Ru12AlGa2 (I4/m) by PBEsol => formation energy -0.01 eV per atom
BiMoN3 (C2/c) by PET-MAD-S 1.6 (machine-learned potential) => elastic Debye temperature 283.1 K
Li2Sr2AsP (Pmc21) by PBEsol (remark: doubtful) => mean electronic relative permittivity 8.786, long-wavelength refractive index (mean over directions) 2.964
Ag2CdSnS2Se2 (Fmm2), oxygen-for-sulfur substitution (O_S), 1/8 substitution by HSE06 (remark: doubtful: it includes the strain energy of another functional's geometry) => substitution energy -0.35 eV
Y3PtIn3Sn2, (10-10)-oriented slab, thickness t ≈ 13 Å (ordered-cell indices), Ge substitution at the outermost Sn sites by PBEsol => work function 3.34 eV
Ge4Sn5SiC6 (Cm) by PET-MAD-S 1.6 (machine-learned potential) => volume 16.7 Å³ per atom
BaLaTe2 (P4/mmm), neutral lanthanum monovacancy (V_La), supercell size: 32 atoms, reference: pure elements by r²SCAN+D4 => formation energy 1.60 eV
TiRuFeGe (F-43m), Si substituting for Ge, 1 in 8 by r2SCAN => lattice constant a 5.896 Å, mean distance from the doped site to its 8 nearest neighbours 2.525 Å, change in volume per atom -0.536 %
Rb2O, (10-10) film, about 14 Å thick, with Na for the outermost Rb by PBEsol => ionization potential 2.87 eV
GeScGaTe4 (I-4) by PBEsol => formation energy -0.34 eV per atom
Au4InGa2, (10-11)-oriented slab, thickness t ≈ 11 Å (ordered-cell indices), Si substitution at the outermost Ga sites by r2SCAN => density of states within about 0.2 eV of the Fermi level 0.339 states/eV per atom
SrPt4P6 (C2/c), yttrium-for-strontium substitution (Y_Sr), 1/4 substitution by r2SCAN => lattice constant a 8.270 Å, lattice constant b 8.024 Å, lattice constant c 11.49 Å, mean distance from the doped site to its 6 nearest neighbours 2.871 Å, change in volume per atom -0.338 %
VW2Si6 (C222), (001) surface, 12.9 Å film by PBEsol => density of states within about 0.2 eV of the Fermi level 0.484 states/eV per atom
ZnWO4 (P2/c), copper-for-tungsten substitution (Cu_W), 1/4 substitution by r²SCAN+rVV10 => net spin moment of the cell 3 μB, largest spin moment on one atom 0.938 μB
PtPdTe4 (C2/m), (110) surface, d_slab = 4.0 Å by HISS => calculated band gap 0.00 eV
Mg3Rh3In (R-3m), neutral In interstitial, 28-atom cell by r2SCAN => density of states within about 0.4 eV of the Fermi level 0.257 states/eV per atom
Mg12InSn3 (P4/mmm), neutral magnesium monovacancy (V_Mg) (site 5 of 5), supercell size: 32 atoms, reference: pure elements by rMS-RPBEl (remark: doubtful: it includes the strain energy of another functional's geometry) => formation energy 0.61 eV
Cd4S3Se (C2/m) by HSE06 => calculated smallest direct gap 0.839 eV
FeRu4Co4Ni (P4/m) by BLYP (remark: doubtful: it includes the strain energy of another functional's geometry) => formation energy 0.26 eV per atom
Ti3MoCo2, (101)-oriented slab, film thickness ~9 Å, {310}-oriented with respect to the parent cubic axes by HSE06 => work function 4.00 eV
YNiGe2 (Cmcm) by optPBE-vdW => density of states within about 0.2 eV of the Fermi level 0.412 states/eV per atom
Nb2WTiSi4 (Pmm2), tantalum-for-tungsten substitution (Ta_W), 1/4 substitution by PBEsol => density of states within about 0.4 eV of the Fermi level 0.503 states/eV per atom
MgTi2Rh3 (P4/mmm), neutral Ti vacancy, 24-atom cell, from the pure elements by HSE06 (remark: doubtful: it includes the strain energy of another functional's geometry) => formation energy 2.41 eV
Mg2Pd2In3 (C2/m) by r²SCAN+SOC (remark: doubtful: it includes the strain energy of another functional's geometry) => formation energy -0.47 eV per atom
HfMn4Ga (F-43m), neutral hafnium monovacancy (V_Hf), 24-atom host supercell by PBEsol => density of states within about 0.4 eV of the Fermi level 1.315 states/eV per atom, spin polarisation near the Fermi level 12.32 %, net spin moment of the cell 3.504 μB, largest spin moment on one atom 0.694 μB
Ir5CoAl4 (P4/mmm), (110) surface, 8.4 Å film by HISS (remark: doubtful: it includes the strain energy of another functional's geometry) => surface energy 2.76 J/m²
Pd7SeTe8 (Cm), far pair by r2SCAN (remark: doubtful: the cell, or its vacuum, may be too small for this result) => interaction energy of the pair (negative for attraction) 0.044 eV
PdS (P-3m1), neutral palladium monovacancy (V_Pd), 36-atom supercell at +2% (0001) epitaxial strain by PBEsol => mean outward shift of the defect site's first shell of neighbours -0.018 Å, largest shift of a host atom 0.152 Å
WCo (P63/mmc), (10-10) surface, d_slab = 4.1 Å by r2SCAN => density of states within about 0.2 eV of the Fermi level 1.339 states/eV per atom
Cd4S3Te (Cm), (010) surface, d_slab = 10.6 Å by r2SCAN => electron affinity 4.06 eV
LaAuN (P4/nmm) by TM (remark: doubtful: it includes the strain energy of another functional's geometry) => formation energy -0.90 eV per atom
SnGe3S2Se2 (R3m), (11-20) surface, d_slab = 5.9 Å by LDA => ionization potential 4.76 eV